SrSc2B2O7 (R32) was studied in MACE-MPA-0+D3(BJ) (machine-learned potential), where its atomic volume equals 16.7 Å3/atom.
Experiment gives LiTaO3 (hexagonal, R3c) a formation enthalpy of -1419.2 kJ/mol (298 K). paraelectric lithium metatantalate was studied in DFT-PBE, where its ΔE$_f$ equals -2.72 eV atom⁻¹.
Within DFT (LDA), antifluorite magnesium methanide (-3.6% axial strain along [001] at fixed cross-section) is found to have a conduction-band effective mass of 0.27 mₑ.
Within TPSS, Ba2GeTe3 (P-3m1) is found to have a theoretical bandgap energy of 0.64 eV.